Simulation summary

Q: What does r2SCAN+U give for Al4Cr2O9 (space group P-3c1)?
A: The bulk modulus is 249 GPa.

Q: What does r2SCAN+rVV10 give for Ba2MgAsP (space group Cmc2_1)?
A: The quadrupole coupling size (As) is 65.4 MHz, the highest NQR line (As) is 37.3 MHz, the field gradient Vzz (P) is -2.49 ×10²¹ V/m² and the field gradient's asymmetry (P) is 0.61.

Q: What does r2SCAN+U give for Gd2V2O7 (space group Fd-3m)?
A: The bulk over shear modulus is 2.27, the longitudinal sound speed is 6.88 km/s, the transverse sound speed is 3.62 km/s, the mean sound speed is 4.05 km/s, the Debye temperature is 532 K and the minimum lattice thermal conductivity is 1.5 W/(m K).

Q: What does DFT-r2SCAN give for CaAu2Ge2 (space group I4/mmm)?
A: The interband ε2 (3 eV) is 12 and the interband ε2 (5 eV) is 6.0.

Q: What does DFT-r2SCAN give for HfNb5 (space group Cmmm)?
A: The unscreened plasma energy of free electrons is 6.28 eV, the least unscreened plasma energy over polarisations is 5.84 eV, the lowest plasmon is 12.97 eV, the plasmonic quality −ε1/ε2 at 633 nm is 0.50, the sunlight absorbed by an opaque piece is 30 % and the daylight through a 10 nm film is 29 %.

Task: estimate the r2SCAN+rVV10 result for BaYAlS4 (space group P21/m).
Answer: field gradient Vzz (Al) 0.83 ×10²¹ V/m², field gradient's asymmetry (Al) 0.52, quadrupole coupling size (Al) 2.93 MHz and highest NQR line (Al) 0.839 MHz

Task: estimate the DFT-r2SCAN result for magnesium zirconium trioxide (space group R-3).
Answer: mean Bader charge (Mg) 1.77 e, mean Bader charge (Zr) 2.61 e and mean Bader charge (O) -1.46 e

Task: estimate the DFT-r2SCAN result for Y2RuAu (space group Fm-3m).
Answer: plasma frequency 5.68 eV, rms Fermi velocity 7.09 ×10⁵ m/s and resistivity times mean free path 11.3 ×10⁻¹⁶ Ω m²

Task: estimate the DFT-r2SCAN result for LiScP2O7 (space group P21).
Answer: quadrupole coupling size (Sc) 7.03 MHz and highest NQR line (Sc) 1.37 MHz

Task: estimate the DFT-r2SCAN result for TiCuSn2 (space group P4/nmm) (remark: metallic, and in good metals electrons carry most of the heat).
Answer: bulk over shear modulus 2.54, longitudinal sound speed 4.41 km/s, transverse sound speed 2.24 km/s, mean sound speed 2.51 km/s, Debye temperature 282 K and minimum lattice thermal conductivity 0.70 W/(m K)

Q: What does DFT-r2SCAN give for SrCaAgGa (space group Amm2)?
A: The mean Bader charge (Sr) is 1.29 e, the mean Bader charge (Ca) is 1.31 e, the mean Bader charge (Ag) is -1.34 e and the mean Bader charge (Ga) is -1.27 e.

Task: estimate the DFT-r2SCAN result for Ca2Rh3Ga (space group R-3m).
Answer: mean Bader basin volume (Ca) 12.8 Å³, mean Bader basin volume (Rh) 21.6 Å³ and mean Bader basin volume (Ga) 15.5 Å³

Q: What does DFT-r2SCAN give for Nb4GeB2P (space group P-6m2)?
A: The mean Bader basin volume (Nb) is 13.2 Å³, the mean Bader basin volume (Ge) is 20.1 Å³, the mean Bader basin volume (B) is 12.5 Å³ and the mean Bader basin volume (P) is 18.3 Å³.

Q: What does DFT-r2SCAN give for Ti5GaAs2 (space group I4/mcm)?
A: The volume is 15.7 Å³/atom.

Task: estimate the DFT-r2SCAN result for Ni21Si2B6 (space group Fm-3m).
Answer: states at the Fermi level 0.54 per eV per atom

Task: estimate the DFT-r2SCAN result for Sc6Ir5Sn (space group Immm).
Answer: wavelength (dip in reflectance) 450 nm and reflectance (dip in reflectance) 31 %